DFT results

[r2SCAN+rVV10] the 180° domain wall on (100) in polar orthorhombic (Pca21) Hf0.5Zr0.5O2, with the tetragonal pattern kept and the polar layers in register, cations ordered in planes that alternate along c, at -3% biaxial strain across the polar axis (remark: not checked against measurements): cross-wall polarization change (O staying in its cation tetrahedron) = 127.5 μC/cm2, wall-normal expansion = -1 pm